Computed values

| formula | system | method | isotropic ¹⁷O hyperfine coupling a [MHz] | axial ¹⁷O hyperfine coupling b (A∥ = a + 2b) [MHz] | quadrupole coupling eQVzz/h of ¹⁷O [MHz] | net spin on the atom (in its Voronoi cell) [electrons] |
|---|---|---|---|---|---|---|
| alpha-quartz SiO₂ | Ga_Si-N_O complex, charge 0, spin 1, about C1 symmetry, nucleus: O with 1 Si at 1.59 Å and 1 Ga at 1.77 Å, 2.86 Å from the atom with the most spin | PBEsol on HSE06 geometries | -2.62 | -2.54 | -4.63 | 0.028 |